Calculated properties

[HSE06] 3C-GaP, vacant gallium site, charge -1, spin 1, about C3v symmetry, nucleus: P with 4 Ga at 2.36 to 2.39 Å, 3.91 Å from the atom with the most spin, mean of 6 alike (remark: the isotropic part lacks core polarization): principal ³¹P hyperfine value (smallest in size) = 7.34 MHz, principal ³¹P hyperfine value (middle in size) = 7.67 MHz, principal ³¹P hyperfine value (largest in size) = 31.5 MHz
[r²SCAN] low-density amorphous InGaZnO4 (5.24 g/cm³), In atom (bonded to 5 O; 3.39 Å from the defect) at an O vacancy holding two H (charge 0; as two H on metals; the missing O was bonded to 2 Ga and 1 Zn; nearest metals Ga at 1.9 Å, Zn at 2.1 Å, Ga at 2.2 Å, In at 3.4 Å and Ga at 3.7 Å) (remark: not checked against measurements; a learned potential made the glass; with the core hole its sign may differ): initial-state In 1s binding-energy shift (relative to its element's mean in the defect-free film) = -0.04 eV, initial-state In 1s binding-energy shift (relative to the same atom without the defect) = 0.07 eV